tetragonal Ga₂BiP [I4̄2d, #122] / r2SCAN+rVV10 / quadrupole coupling size (Bi): 19.2 MHz / highest NQR line (Bi): 3.21 MHz / field gradient Vzz (P): 0.73 ×10²¹ V/m² / field gradient's asymmetry (P): 0.00
monoclinic Na₂Mg₂O₃ [P2₁/c, #14] / r²SCAN / quadrupole coupling size (Mg): 8.36 MHz / highest NQR line (Mg): 2.41 MHz
rhombohedral CaTi(SO₄)₃ [R3c, #161] / r²SCAN / quadrupole coupling size (Ti): 5.63 MHz / highest NQR line (Ti): 1.21 MHz / field gradient Vzz (S): -4.08 ×10²¹ V/m² / field gradient's asymmetry (S): 0.35 / quadrupole coupling size (S): 6.85 MHz / highest NQR line (S): 3.50 MHz
orthorhombic Pd₂CuAg₅ [Pbam, #55] / r²SCAN / quadrupole coupling size (Cu): 11.8 MHz / highest NQR line (Cu): 5.92 MHz
monoclinic BiIn₂GaS₆ [P2₁/m, #11] / r2SCAN+rVV10 / quadrupole coupling size (Ga): 15.1 MHz / highest NQR line (Ga): 8.18 MHz
PdInSn2 [P21/m] / r²SCAN / quadrupole coupling size (In): 167 MHz / highest NQR line (In): 25.6 MHz / field gradient Vzz (Sn): -5.71 ×10²¹ V/m² / field gradient's asymmetry (Sn): 0.96
orthorhombic ScMgZrIn [Pmmm, #47] / r²SCAN / quadrupole coupling size (Mg): 7.15 MHz / highest NQR line (Mg): 2.03 MHz / field gradient Vzz (Zr): 2.05 ×10²¹ V/m² / field gradient's asymmetry (Zr): 0.68 / quadrupole coupling size (Zr): 8.71 MHz / highest NQR line (Zr): 2.43 MHz
AgHgTeI [R3m] / r2SCAN+rVV10 / quadrupole coupling size (I): 83.9 MHz / highest NQR line (I): 25.2 MHz
tetragonal Sr₂Ni₄Ga₃Ge [P4̄m2, #115] / r²SCAN / quadrupole coupling size (Ge): 29.3 MHz / highest NQR line (Ge): 4.89 MHz
triclinic C₁₁H₁₃NO₃S [P1̄, #2] / r2SCAN+rVV10 / quadrupole coupling size (S): 7.82 MHz / highest NQR line (S): 3.94 MHz
triclinic C₄H₆ClLiO₆ [P1̄, #2] / r2SCAN+rVV10 / quadrupole coupling size (Cl): 3.21 MHz / highest NQR line (Cl): 1.81 MHz
orthorhombic CaMgAuAl [Cmc2₁, #36] / r²SCAN / quadrupole coupling size (Mg): 4.84 MHz / highest NQR line (Mg): 1.42 MHz / field gradient Vzz (Al): 1.17 ×10²¹ V/m² / field gradient's asymmetry (Al): 0.71 / quadrupole coupling size (Al): 4.15 MHz / highest NQR line (Al): 1.15 MHz
orthorhombic CsPdH₂ [Cmcm, #63] / r²SCAN / quadrupole coupling size (Pd): 288 MHz / highest NQR line (Pd): 80.4 MHz / field gradient Vzz (H): -0.52 ×10²¹ V/m² / field gradient's asymmetry (H): 0.40 / quadrupole coupling size (H): 0.036 MHz / highest NQR line (H): 0.030 MHz
cubic MnTi₄Se₈ [F4̄3m, #216] / r²SCAN / quadrupole coupling size (Ti): 11.4 MHz / highest NQR line (Ti): 2.44 MHz
monoclinic BiCoF₅ [C2/c, #15] / r2SCAN+U / quadrupole coupling size (Co): 98.2 MHz / highest NQR line (Co): 20.7 MHz
tetragonal HfVSb [I4/mmm, #139] / r²SCAN / quadrupole coupling size (V): 3.21 MHz / highest NQR line (V): 0.685 MHz / field gradient Vzz (Sb): 0.14 ×10²¹ V/m² / field gradient's asymmetry (Sb): 0.00 / quadrupole coupling size (Sb): 1.86 MHz / highest NQR line (Sb): 0.559 MHz
tetragonal Sr₂Ca₄Sb₃F₂ [I4/mmm, #139] / r2SCAN+rVV10 / quadrupole coupling size (Ca): 2.04 MHz / highest NQR line (Ca): 0.437 MHz / field gradient Vzz (F): -2.56 ×10²¹ V/m² / field gradient's asymmetry (F): 0.00
tetragonal BaNi₅InP₂ [P4/mmm, #123] / r²SCAN / quadrupole coupling size (In): 4.36 MHz / highest NQR line (In): 0.727 MHz / field gradient Vzz (P): 2.42 ×10²¹ V/m² / field gradient's asymmetry (P): 0.00
monoclinic Na₃LiTh₂S₆ [C2/m, #12] / r²SCAN / quadrupole coupling size (Th): 778 MHz / highest NQR line (Th): 233 MHz
Hf2TaNbC4 [P2/m] / r²SCAN / quadrupole coupling size (Nb): 17.8 MHz / highest NQR line (Nb): 2.97 MHz
monoclinic MgNiAl₃ [P2₁/m, #11] / r²SCAN / quadrupole coupling size (Ni): 5.12 MHz / highest NQR line (Ni): 2.73 MHz
HfNbMn4 [P-3m1] / r²SCAN / quadrupole coupling size (Nb): 23.3 MHz / highest NQR line (Nb): 3.87 MHz
orthorhombic zinc tantalate [Imm2, #44] / r²SCAN / quadrupole coupling size (Ta): 807 MHz / highest NQR line (Ta): 163 MHz
monoclinic KBiGeS₃ [P2₁/m, #11] / r2SCAN+rVV10 / quadrupole coupling size (Bi): 39.4 MHz / highest NQR line (Bi): 6.36 MHz / field gradient Vzz (Ge): -11.4 ×10²¹ V/m² / field gradient's asymmetry (Ge): 0.14 / quadrupole coupling size (Ge): 54.2 MHz / highest NQR line (Ge): 9.02 MHz
Th2TaNbN6 [P21/c] / r²SCAN / quadrupole coupling size (Ta): 610 MHz / highest NQR line (Ta): 121 MHz / field gradient Vzz (Nb): 3.07 ×10²¹ V/m² / field gradient's asymmetry (Nb): 0.86 / quadrupole coupling size (Nb): 23.7 MHz / highest NQR line (Nb): 3.71 MHz
BaZnIn [P63/mmc] / r²SCAN / quadrupole coupling size (In): 267 MHz / highest NQR line (In): 44.6 MHz
rhombohedral NaErO₂ [R3̄m, #166] / r²SCAN / quadrupole coupling size (O): 0.216 MHz / highest NQR line (O): 0.065 MHz
tetragonal ErBi₂O₄Br [P4/mmm, #123] / r²SCAN / quadrupole coupling size (O): 3.87 MHz / highest NQR line (O): 1.04 MHz / field gradient Vzz (Br): 4.82 ×10²¹ V/m² / field gradient's asymmetry (Br): 0.00 / quadrupole coupling size (Br): 36.0 MHz / highest NQR line (Br): 18.0 MHz
tetragonal ZrNb₂ [I4/mmm, #139] / r²SCAN / quadrupole coupling size (Nb): 39.0 MHz / highest NQR line (Nb): 6.50 MHz
C7H9CuIN [C2/c] / r2SCAN+rVV10 / quadrupole coupling size (Cu): 31.6 MHz / highest NQR line (Cu): 16.0 MHz / field gradient Vzz (I): -25.9 ×10²¹ V/m² / field gradient's asymmetry (I): 0.79 / quadrupole coupling size (I): 431 MHz / highest NQR line (I): 118 MHz
monoclinic ScZn₂Si₂ [C2/m, #12] / r²SCAN / quadrupole coupling size (Zn): 16.6 MHz / highest NQR line (Zn): 4.83 MHz / field gradient Vzz (Si): 3.78 ×10²¹ V/m² / field gradient's asymmetry (Si): 0.39
monoclinic TlAgVI₆ [C2, #5] / r2SCAN+U+rVV10 / quadrupole coupling size (V): 9.20 MHz / highest NQR line (V): 1.97 MHz